Computed values

Within transition-state theory with Eckart tunneling on PW6B95-D3(BJ)//ωB97X-D3(BJ), the gas-phase ligand exchange SiH(N(CH3)2)3 + Si2H6 → SiH2(N(CH3)2)2 + CH3N(CH3)SiH2SiH3 (remark: not checked against measurements) is found to have a log₁₀ of the rate coefficient in cm³ molecule⁻¹ s⁻¹ at 100 °C in the high-pressure limit of -28.1, a log₁₀ of the rate coefficient in cm³ molecule⁻¹ s⁻¹ at 200 °C in the high-pressure limit of -25.5, a log₁₀ of the rate coefficient in cm³ molecule⁻¹ s⁻¹ at 300 °C in the high-pressure limit of -23.8 and a log₁₀ of the rate coefficient in cm³ molecule⁻¹ s⁻¹ at 400 °C in the high-pressure limit of -22.5.
gas-phase ligand exchange between Ru(CH3)2Cl2 and Al(CH3)3 to form Ru(CH3)3Cl and Al(CH3)2Cl was studied in transition-state theory with Eckart tunneling on PW6B95-D3(BJ)//ωB97X-D3(BJ) (remark: not checked against measurements; in ωB97M-V at 300 °C it's limited by collisions, so only an upper bound; needs a change of spin, so may be far slower; overstated, as the saddle lies below the reactants), where its triplet-channel log₁₀[k∞(100 °C)/(cm³ molecule⁻¹ s⁻¹)] equals -9.5, its triplet-channel log₁₀[k∞(200 °C)/(cm³ molecule⁻¹ s⁻¹)] equals -9.5, its triplet-channel log₁₀[k∞(300 °C)/(cm³ molecule⁻¹ s⁻¹)] equals -9.5 and its triplet-channel log₁₀[k∞(400 °C)/(cm³ molecule⁻¹ s⁻¹)] equals -9.8.
the gas-phase ligand exchange Cu(dmap)2 + Zn(C2H5)2 → Cu(C2H5)(dmap) + Zn(C2H5)(dmap) (dmap: 1-dimethylamino-2-propoxide) was studied in transition-state theory with Eckart tunneling on PBE0-D3(BJ)//ωB97X-D3(BJ) (remark: not checked against measurements; overstated, as the saddle lies below the reactants), where its log₁₀ of the rate coefficient in cm³ molecule⁻¹ s⁻¹ at 100 °C in the high-pressure limit equals -15.0, its log₁₀ of the rate coefficient in cm³ molecule⁻¹ s⁻¹ at 200 °C in the high-pressure limit equals -15.0, its log₁₀ of the rate coefficient in cm³ molecule⁻¹ s⁻¹ at 300 °C in the high-pressure limit equals -15.2 and its log₁₀ of the rate coefficient in cm³ molecule⁻¹ s⁻¹ at 400 °C in the high-pressure limit equals -15.4.
Within transition-state theory with Eckart tunneling on PBE0-D3(BJ)//ωB97X-D3(BJ), the gas-phase abstraction reaction of O atoms with In(CH3)3 to give In(CH2)(CH3)2 and OH (remark: in ωB97M-V at 300 °C it's limited by collisions, so only an upper bound; overstated, as the saddle lies below the reactants; the pair may be trapped as a complex) is found to have a log₁₀ of the rate coefficient in cm³ molecule⁻¹ s⁻¹ at 100 °C in the high-pressure limit of -9.2, a log₁₀ of the rate coefficient in cm³ molecule⁻¹ s⁻¹ at 200 °C in the high-pressure limit of -9.2, a log₁₀ of the rate coefficient in cm³ molecule⁻¹ s⁻¹ at 300 °C in the high-pressure limit of -9.1 and a log₁₀ of the rate coefficient in cm³ molecule⁻¹ s⁻¹ at 400 °C in the high-pressure limit of -9.1.
Within transition-state theory with Eckart tunneling on ωB97M-V//ωB97X-D3(BJ), the gas-phase reaction Ru(acac)2(CO) + SiH3OH → RuH(OSiH3)(acac)2(CO) (second reactant: a molecular model of a lone silanol, in its smallest model; surface modeled: silica; acac: acetylacetonate) (remark: not checked against measurements) is found to have a log₁₀ of the rate coefficient in cm³ molecule⁻¹ s⁻¹ at 100 °C in the high-pressure limit of -32.7, a log₁₀ of the rate coefficient in cm³ molecule⁻¹ s⁻¹ at 200 °C in the high-pressure limit of -29.1, a log₁₀ of the rate coefficient in cm³ molecule⁻¹ s⁻¹ at 300 °C in the high-pressure limit of -26.6 and a log₁₀ of the rate coefficient in cm³ molecule⁻¹ s⁻¹ at 400 °C in the high-pressure limit of -24.9.
the oxidative addition reaction Rh(CH2CHCH2)(CO)2 + CH4 → RhH(CH2CHCH2)(CH3)(CO)2 in the gas phase was studied in transition-state theory with Eckart tunneling on r²SCAN-D4//ωB97X-D3(BJ) (remark: the same calculation in ωB97M-V missed its lab check on rates; may be far slower at low pressure), where its log₁₀ of the rate coefficient in cm³ molecule⁻¹ s⁻¹ at 100 °C in the high-pressure limit equals -33.9, its log₁₀ of the rate coefficient in cm³ molecule⁻¹ s⁻¹ at 200 °C in the high-pressure limit equals -29.5, its log₁₀ of the rate coefficient in cm³ molecule⁻¹ s⁻¹ at 300 °C in the high-pressure limit equals -26.5 and its log₁₀ of the rate coefficient in cm³ molecule⁻¹ s⁻¹ at 400 °C in the high-pressure limit equals -24.4.
Within transition-state theory with Eckart tunneling on ωB97M-V//ωB97X-D3(BJ), the gas-phase conversion of GeCl2(OCH3)2 to GeCl(OCH3)3 via protonolysis by CH3OH with release of HCl (remark: this method missed its lab check on rates) is found to have a log₁₀ of the rate coefficient in cm³ molecule⁻¹ s⁻¹ at 100 °C in the high-pressure limit of -22.6, a log₁₀ of the rate coefficient in cm³ molecule⁻¹ s⁻¹ at 200 °C in the high-pressure limit of -20.9, a log₁₀ of the rate coefficient in cm³ molecule⁻¹ s⁻¹ at 300 °C in the high-pressure limit of -19.8 and a log₁₀ of the rate coefficient in cm³ molecule⁻¹ s⁻¹ at 400 °C in the high-pressure limit of -19.0.
the oxidative addition reaction RhCl3 + H2O → RhH(OH)Cl3 in the gas phase was studied in transition-state theory with Eckart tunneling on ωB97M-V//ωB97X-D3(BJ) (remark: this method missed its lab check on rates; a ground state's spin is unsure; needs a change of spin, so may be far slower; may be far slower at low pressure; a path in another spin may be far faster), where its triplet-channel log₁₀[k∞(100 °C)/(cm³ molecule⁻¹ s⁻¹)] equals -34.4, its triplet-channel log₁₀[k∞(200 °C)/(cm³ molecule⁻¹ s⁻¹)] equals -29.8, its triplet-channel log₁₀[k∞(300 °C)/(cm³ molecule⁻¹ s⁻¹)] equals -26.7 and its triplet-channel log₁₀[k∞(400 °C)/(cm³ molecule⁻¹ s⁻¹)] equals -24.5.
Within transition-state theory with Eckart tunneling on PW6B95-D3(BJ)//ωB97X-D3(BJ), gas-phase ligand exchange between CoCl2 and SiH2Cl2 to form CoHCl and SiHCl3 (remark: not checked against measurements) is found to have a log₁₀ of the rate coefficient in cm³ molecule⁻¹ s⁻¹ at 100 °C in the high-pressure limit of -19.9, a log₁₀ of the rate coefficient in cm³ molecule⁻¹ s⁻¹ at 200 °C in the high-pressure limit of -18.6, a log₁₀ of the rate coefficient in cm³ molecule⁻¹ s⁻¹ at 300 °C in the high-pressure limit of -17.7 and a log₁₀ of the rate coefficient in cm³ molecule⁻¹ s⁻¹ at 400 °C in the high-pressure limit of -17.1.
Within transition-state theory with Eckart tunneling on PBE0-D3(BJ)//ωB97X-D3(BJ), the reaction of gaseous PtH(CH3)(cod) with SiH4 to give PtH2(cod) and SiH3CH3 (cod: 1,5-cyclooctadiene) (remark: not checked against measurements) is found to have a log₁₀ of the rate coefficient in cm³ molecule⁻¹ s⁻¹ at 100 °C in the high-pressure limit of -25.2, a log₁₀ of the rate coefficient in cm³ molecule⁻¹ s⁻¹ at 200 °C in the high-pressure limit of -22.9, a log₁₀ of the rate coefficient in cm³ molecule⁻¹ s⁻¹ at 300 °C in the high-pressure limit of -21.4 and a log₁₀ of the rate coefficient in cm³ molecule⁻¹ s⁻¹ at 400 °C in the high-pressure limit of -20.3.
Within transition-state theory with Eckart tunneling on r²SCAN-D4//ωB97X-D3(BJ), the gas-phase ligand exchange Pt(MeCp)(CH3)3 + SiH(CH3)3 → PtH(MeCp)(CH3)2 + Si(CH3)4 (remark: not checked against measurements; part of the path wasn't followed, so the barrier may be higher; a far lower saddle may exist; another path may be far faster) is found to have a log₁₀ of the rate coefficient in cm³ molecule⁻¹ s⁻¹ at 100 °C in the high-pressure limit of -39.7, a log₁₀ of the rate coefficient in cm³ molecule⁻¹ s⁻¹ at 200 °C in the high-pressure limit of -34.7, a log₁₀ of the rate coefficient in cm³ molecule⁻¹ s⁻¹ at 300 °C in the high-pressure limit of -31.5 and a log₁₀ of the rate coefficient in cm³ molecule⁻¹ s⁻¹ at 400 °C in the high-pressure limit of -29.2.
gas-phase ligand exchange between GaH2(C2H5) and SiH4 to form GaH3 and SiH3CH2CH3 was studied in transition-state theory with Eckart tunneling on r²SCAN-D4//ωB97X-D3(BJ) (remark: not checked against measurements), where its log₁₀ of the rate coefficient in cm³ molecule⁻¹ s⁻¹ at 100 °C in the high-pressure limit equals -27.6, its log₁₀ of the rate coefficient in cm³ molecule⁻¹ s⁻¹ at 200 °C in the high-pressure limit equals -24.6, its log₁₀ of the rate coefficient in cm³ molecule⁻¹ s⁻¹ at 300 °C in the high-pressure limit equals -22.7 and its log₁₀ of the rate coefficient in cm³ molecule⁻¹ s⁻¹ at 400 °C in the high-pressure limit equals -21.3.
the gas-phase conversion of BBr2Cl to BBrCl2 via protonolysis by HCl with release of HBr was studied in transition-state theory with Eckart tunneling on CCSD(T)//ωB97X-D3(BJ) (remark: the same calculation in ωB97M-V missed its lab check on rates; its basis overbinds saddles with such heavy atoms, so the barrier is probably too low), where its log₁₀ of the rate coefficient in cm³ molecule⁻¹ s⁻¹ at 100 °C in the high-pressure limit equals -25.8, its log₁₀ of the rate coefficient in cm³ molecule⁻¹ s⁻¹ at 200 °C in the high-pressure limit equals -23.1, its log₁₀ of the rate coefficient in cm³ molecule⁻¹ s⁻¹ at 300 °C in the high-pressure limit equals -21.3 and its log₁₀ of the rate coefficient in cm³ molecule⁻¹ s⁻¹ at 400 °C in the high-pressure limit equals -20.0.
the gas-phase insertion reaction of SiF2 with SiBr4 giving SiBr3SiBrF2 was studied in transition-state theory with Eckart tunneling on ωB97M-V//ωB97X-D3(BJ) (remark: this method missed its lab check on rates; may be far slower at low pressure), where its log₁₀ of the rate coefficient in cm³ molecule⁻¹ s⁻¹ at 100 °C in the high-pressure limit equals -24.2, its log₁₀ of the rate coefficient in cm³ molecule⁻¹ s⁻¹ at 200 °C in the high-pressure limit equals -22.1, its log₁₀ of the rate coefficient in cm³ molecule⁻¹ s⁻¹ at 300 °C in the high-pressure limit equals -20.7 and its log₁₀ of the rate coefficient in cm³ molecule⁻¹ s⁻¹ at 400 °C in the high-pressure limit equals -19.7.
Within transition-state theory with Eckart tunneling on CCSD(T)//ωB97X-D3(BJ), gas-phase ligand exchange between YCl3 and SiH2Cl2 to form YHCl2 and SiHCl3 (remark: not checked against measurements; in ωB97M-V at 300 °C it's limited by the products' separation, so only an upper bound; its basis overbinds saddles with such heavy atoms, so the barrier is probably too low) is found to have a log₁₀ of the rate coefficient in cm³ molecule⁻¹ s⁻¹ at 100 °C in the high-pressure limit of -29.0, a log₁₀ of the rate coefficient in cm³ molecule⁻¹ s⁻¹ at 200 °C in the high-pressure limit of -24.7, a log₁₀ of the rate coefficient in cm³ molecule⁻¹ s⁻¹ at 300 °C in the high-pressure limit of -21.8 and a log₁₀ of the rate coefficient in cm³ molecule⁻¹ s⁻¹ at 400 °C in the high-pressure limit of -19.8.
gas-phase ligand exchange between SnHCl3 and SiH4 to form SnH2Cl2 and SiH3Cl was studied in transition-state theory with Eckart tunneling on PBE0-D3(BJ)//ωB97X-D3(BJ) (remark: not checked against measurements), where its log₁₀ of the rate coefficient in cm³ molecule⁻¹ s⁻¹ at 100 °C in the high-pressure limit equals -31.2, its log₁₀ of the rate coefficient in cm³ molecule⁻¹ s⁻¹ at 200 °C in the high-pressure limit equals -27.3, its log₁₀ of the rate coefficient in cm³ molecule⁻¹ s⁻¹ at 300 °C in the high-pressure limit equals -24.8 and its log₁₀ of the rate coefficient in cm³ molecule⁻¹ s⁻¹ at 400 °C in the high-pressure limit equals -23.0.
the gas-phase conversion of Ti(NH2)I3 to Ti(NH2)2I2 via protonolysis by NH3 with release of HI was studied in transition-state theory with Eckart tunneling on PBE0-D3(BJ)//ωB97X-D3(BJ) (remark: the same calculation in ωB97M-V missed its lab check on rates), where its log₁₀ of the rate coefficient in cm³ molecule⁻¹ s⁻¹ at 100 °C in the high-pressure limit equals -19.9, its log₁₀ of the rate coefficient in cm³ molecule⁻¹ s⁻¹ at 200 °C in the high-pressure limit equals -18.6, its log₁₀ of the rate coefficient in cm³ molecule⁻¹ s⁻¹ at 300 °C in the high-pressure limit equals -17.7 and its log₁₀ of the rate coefficient in cm³ molecule⁻¹ s⁻¹ at 400 °C in the high-pressure limit equals -17.0.
Within transition-state theory with Eckart tunneling on ωB97M-V//ωB97X-D3(BJ), gas-phase ligand exchange between TiHBr3 and SiH4 to form TiH2Br2 and SiH3Br (remark: not checked against measurements) is found to have a log₁₀ of the rate coefficient in cm³ molecule⁻¹ s⁻¹ at 100 °C in the high-pressure limit of -26.6, a log₁₀ of the rate coefficient in cm³ molecule⁻¹ s⁻¹ at 200 °C in the high-pressure limit of -23.7, a log₁₀ of the rate coefficient in cm³ molecule⁻¹ s⁻¹ at 300 °C in the high-pressure limit of -21.8 and a log₁₀ of the rate coefficient in cm³ molecule⁻¹ s⁻¹ at 400 °C in the high-pressure limit of -20.5.
the gas-phase protolysis MoCp2Cl2 + HCOOH → Mo(HCOO)Cp2Cl + HCl was studied in transition-state theory with Eckart tunneling on r²SCAN-D4//ωB97X-D3(BJ) (remark: the same calculation in ωB97M-V missed its lab check on rates; spin-contaminated), where its log₁₀ of the rate coefficient in cm³ molecule⁻¹ s⁻¹ at 100 °C in the high-pressure limit equals -24.8, its log₁₀ of the rate coefficient in cm³ molecule⁻¹ s⁻¹ at 200 °C in the high-pressure limit equals -22.8, its log₁₀ of the rate coefficient in cm³ molecule⁻¹ s⁻¹ at 300 °C in the high-pressure limit equals -21.4 and its log₁₀ of the rate coefficient in cm³ molecule⁻¹ s⁻¹ at 400 °C in the high-pressure limit equals -20.4.
the gas-phase abstraction Ir(EtCp)(CO)2 + H → Ir(cyclo[C(CHCH3)CHCHCHCH])(CO)2 + H2 was studied in transition-state theory with Eckart tunneling on r²SCAN-D4//ωB97X-D3(BJ) (remark: not checked against measurements), where its log₁₀ of the rate coefficient in cm³ molecule⁻¹ s⁻¹ at 100 °C in the high-pressure limit equals -10.5, its log₁₀ of the rate coefficient in cm³ molecule⁻¹ s⁻¹ at 200 °C in the high-pressure limit equals -10.5, its log₁₀ of the rate coefficient in cm³ molecule⁻¹ s⁻¹ at 300 °C in the high-pressure limit equals -10.5 and its log₁₀ of the rate coefficient in cm³ molecule⁻¹ s⁻¹ at 400 °C in the high-pressure limit equals -10.5.
Within transition-state theory with Eckart tunneling on PBE0-D3(BJ)//ωB97X-D3(BJ), the gas-phase ligand exchange NiCl2 + SiH(CH3)3 → NiHCl + SiCl(CH3)3 (remark: not checked against measurements) is found to have a log₁₀ of the rate coefficient in cm³ molecule⁻¹ s⁻¹ at 100 °C in the high-pressure limit of -17.3, a log₁₀ of the rate coefficient in cm³ molecule⁻¹ s⁻¹ at 200 °C in the high-pressure limit of -16.5, a log₁₀ of the rate coefficient in cm³ molecule⁻¹ s⁻¹ at 300 °C in the high-pressure limit of -16.0 and a log₁₀ of the rate coefficient in cm³ molecule⁻¹ s⁻¹ at 400 °C in the high-pressure limit of -15.6.
the addition MoOCl4(g) + HF(g) → Mo(OH)Cl4F(g) was studied in transition-state theory with Eckart tunneling on PBE0-D3(BJ)//ωB97X-D3(BJ) (remark: not checked against measurements; may be far slower at low pressure), where its log₁₀ of the rate coefficient in cm³ molecule⁻¹ s⁻¹ at 100 °C in the high-pressure limit equals -27.4, its log₁₀ of the rate coefficient in cm³ molecule⁻¹ s⁻¹ at 200 °C in the high-pressure limit equals -24.4, its log₁₀ of the rate coefficient in cm³ molecule⁻¹ s⁻¹ at 300 °C in the high-pressure limit equals -22.4 and its log₁₀ of the rate coefficient in cm³ molecule⁻¹ s⁻¹ at 400 °C in the high-pressure limit equals -21.0.
Within transition-state theory with Eckart tunneling on r²SCAN-D4//ωB97X-D3(BJ), the gas-phase conversion of B(CH3)3 to BI(CH3)2 via protonolysis by HI with release of CH4 (remark: the same calculation in ωB97M-V missed its lab check on rates) is found to have a log₁₀ of the rate coefficient in cm³ molecule⁻¹ s⁻¹ at 100 °C in the high-pressure limit of -20.8, a log₁₀ of the rate coefficient in cm³ molecule⁻¹ s⁻¹ at 200 °C in the high-pressure limit of -19.2, a log₁₀ of the rate coefficient in cm³ molecule⁻¹ s⁻¹ at 300 °C in the high-pressure limit of -18.1 and a log₁₀ of the rate coefficient in cm³ molecule⁻¹ s⁻¹ at 400 °C in the high-pressure limit of -17.3.
the gas-phase protolysis MoF6 + CH3CH2OH → Mo(CH3CH2O)F5 + HF was studied in transition-state theory with Eckart tunneling on ωB97M-V//ωB97X-D3(BJ) (remark: this method missed its lab check on rates), where its log₁₀ of the rate coefficient in cm³ molecule⁻¹ s⁻¹ at 100 °C in the high-pressure limit equals -20.5, its log₁₀ of the rate coefficient in cm³ molecule⁻¹ s⁻¹ at 200 °C in the high-pressure limit equals -19.3, its log₁₀ of the rate coefficient in cm³ molecule⁻¹ s⁻¹ at 300 °C in the high-pressure limit equals -18.5 and its log₁₀ of the rate coefficient in cm³ molecule⁻¹ s⁻¹ at 400 °C in the high-pressure limit equals -17.9.